Computed values

Within HSE, ordered In0.5Ga0.5S (space group No. 11) is found to have a calculated band gap of 1.55 eV. In6NPSb4 (space group Pmm2) was studied in SOGGA, where its D(E) averaged from about 0.4 eV below to about 0.4 eV above EF equals 0.130 states/eV per atom.